1. clean C54-TiSi₂(001) surface, MoCl5 adsorbed on a full inhibitor layer of butanal (bound by butanal → C4H7O* + H*; 3.8 per nm²), 1.57 nm² cell: r²SCAN+rVV10 (remark: the inhibitors move aside, over an unknown barrier; the slab has a lower form) shortest adsorbate–surface Cl–Ti distance (Cl of the adsorbate, Ti of the surface) 2.41 Å, shortest adsorbate–surface Mo–Si distance (Mo of the adsorbate, Si of the surface) 2.68 Å, precursor Mo height above the top non-hydrogen atom of the undisturbed layer -2.8 Å, q_Bader of the adsorbed molecule -1.36 e